DFT results

compound	case	functional	remark	result
polar orthorhombic (Pca21) ZrO₂ with Sc on 6.25% of the cation sites and compensating vacancies on 1.56% of the O sites	fully relaxed at zero stress, one Zr₃₀Sc₂O₆₃ special quasirandom structure, uniform switching path that exchanges the polar and spacer layers	r2SCAN+rVV10	not checked against measurements	polarization reversal barrier 35.7 meV per formula unit; energy of the switched state referenced to the as-built state, dopants staying on the same sites 13.1 meV per formula unit; Psp (half the switching charge along c) 49.2 μC/cm2
wurtzite AlN with In on 8.33% of the cation sites	(0001) film at 0% biaxial strain, one quasi-random Al44In4N48 cell, uniform polarization reversal through the layered hexagonal structure	r2SCAN	not checked against measurements	polarization reversal barrier 476.6 meV per formula unit; energy of the switched state referenced to the as-built state, dopants staying on the same sites 0.1 meV per formula unit; Psp (half the switching charge along c) 132.2 μC/cm2
polar orthorhombic (Pca21) ZrO₂ with Sc on 6.25% of the cation sites and compensating vacancies on 1.56% of the O sites	uniform switching with polar-spacer interchange, (111) film, ε_biax = -3%, one quasirandom Zr₃₀Sc₂O₆₃ cell	r2SCAN	not checked against measurements	polarization reversal barrier 31.4 meV per formula unit; energy of the switched state referenced to the as-built state, dopants staying on the same sites 20.2 meV per formula unit; Psp (half the switching charge along c) 54.2 μC/cm2
polar orthorhombic (Pca21) ZrO₂ with Y on 6.25% of the cation sites and compensating vacancies on 1.56% of the O sites	(001) thin film, -3% epitaxial strain, one Zr₃₀Y₂O₆₃ SQS supercell, lowest unconstrained path found for ferroelectric switching of 32 f.u.	HSE06 on r2SCAN+rVV10 geometries	not checked against measurements; the path passes a structure below both polar states	polarization reversal barrier 34.2 meV per formula unit